Formula	Space group	System	Functional	Longest distance from Ba to its first shell of neighbours [Å]	Change in volume [%]
barium oxide (BaO₃)	Aea2	P = 2.5 GPa	r2SCAN meta-GGA	2.891	-4.413